Formula & Space group & Theory & Result \\
\hline
FeIr2 & Immm & r²SCAN, with independent particles & film extinction coefficient at 193 nm 2.02; 193 nm refractive index (RI) of the film 1.06; thickness needed to block 193 nm light to OD 3 56 nm \\
Sr2GaTaO6 & I4/m & r²SCAN with the gap of HSE06, with independent particles & film extinction coefficient at 193 nm 0.61; 193 nm refractive index (RI) of the film 3.04 \\
Mg3AlN3 & R3m & r²SCAN with the gap of HSE06, with independent particles & film extinction coefficient at 193 nm 1.09; 193 nm refractive index (RI) of the film 2.36 \\
Ca2TeBr2 & R3m & r²SCAN with the gap of HSE06, with independent particles & film extinction coefficient at 193 nm 0.99; 193 nm refractive index (RI) of the film 2.44 \\
Ca2AlNbO6 & P21/c & r²SCAN with the gap of HSE06, with independent particles & film extinction coefficient at 193 nm 1.54; 193 nm refractive index (RI) of the film 2.07 \\
Ta5Se8 & R3m & r²SCAN+rVV10 with the gap of HSE06, with independent particles & film extinction coefficient at 193 nm 2.17; 193 nm refractive index (RI) of the film 2.28; thickness needed to block 193 nm light to OD 3 48 nm \\
wurtzite-derived orthorhombic ZnSnN2 & Pna2_1 & r²SCAN+rVV10 with the gap of HSE06, with independent particles & film extinction coefficient at 193 nm 1.03; 193 nm refractive index (RI) of the film 2.39 \\
TiTaB2 & Pmc21 & r²SCAN, with independent particles & film extinction coefficient at 193 nm 2.13; 193 nm refractive index (RI) of the film 2.15; thickness needed to block 193 nm light to OD 3 49 nm \\
CaC2 & Pa-3 & r²SCAN with the gap of HSE06, with independent particles & film extinction coefficient at 193 nm 1.22; 193 nm refractive index (RI) of the film 2.56 \\
Mn4GeSi3 & P21 & r²SCAN, with independent particles & film extinction coefficient at 193 nm 2.75; 193 nm refractive index (RI) of the film 2.73; thickness needed to block 193 nm light to OD 3 37 nm \\
TaWN & P4/nmm & r²SCAN, with independent particles & film extinction coefficient at 193 nm 2.62; 193 nm refractive index (RI) of the film 2.45; thickness needed to block 193 nm light to OD 3 39 nm \\
Ni2MnS3 & P6_3/mmc & r²SCAN with the gap of HSE06, with independent particles & film extinction coefficient at 193 nm 1.34; 193 nm refractive index (RI) of the film 2.44 \\
GaAl3S6 & P1 & r²SCAN with the gap of HSE06, with independent particles & film extinction coefficient at 193 nm 1.19; 193 nm refractive index (RI) of the film 2.97 \\
Li3TaSb8O16 & C222 & r²SCAN+rVV10 with the gap of HSE06, with independent particles & film extinction coefficient at 193 nm 1.30; 193 nm refractive index (RI) of the film 2.16 \\
Co3PtGa4 & P4/mmm & r²SCAN, with independent particles & film extinction coefficient at 193 nm 2.59; 193 nm refractive index (RI) of the film 2.50; thickness needed to block 193 nm light to OD 3 39 nm \\
CaAl2N2 & P6_3/mmc & r²SCAN with the gap of HSE06, with independent particles & film extinction coefficient at 193 nm 1.38; 193 nm refractive index (RI) of the film 2.20 \\
pyrochlore Y2Hf2O7 & Fd-3m & r²SCAN with the gap of HSE06, with independent particles & film extinction coefficient at 193 nm 0.14; 193 nm refractive index (RI) of the film 2.55 \\
trirutile ZnTa2O6 & - & r²SCAN with the gap of HSE06, with independent particles & film extinction coefficient at 193 nm 1.47; 193 nm refractive index (RI) of the film 2.66 \\
Pd5Au2O8 & Immm & r²SCAN, with independent particles & film extinction coefficient at 193 nm 1.51; 193 nm refractive index (RI) of the film 1.93 \\
CuPdO2 & Pmmm & r²SCAN, with independent particles & film extinction coefficient at 193 nm 1.68; 193 nm refractive index (RI) of the film 2.00; thickness needed to block 193 nm light to OD 3 63 nm \\
Y2AlTe2Cl5 & C2/m & r²SCAN with the gap of HSE06, with independent particles & film extinction coefficient at 193 nm 1.36; 193 nm refractive index (RI) of the film 2.31 \\
SrOs2Si2 & I4/mmm & r²SCAN, with independent particles & film extinction coefficient at 193 nm 1.99; 193 nm refractive index (RI) of the film 1.86; thickness needed to block 193 nm light to OD 3 54 nm \\
Y2CoIrH12 & R-3m & r²SCAN with the gap of HSE06, with independent particles & film extinction coefficient at 193 nm 1.44; 193 nm refractive index (RI) of the film 2.50 \\
RuBe3 & Pnma & r²SCAN with the gap of HSE06, with independent particles & film extinction coefficient at 193 nm 2.28; 193 nm refractive index (RI) of the film 1.90; thickness needed to block 193 nm light to OD 3 46 nm \\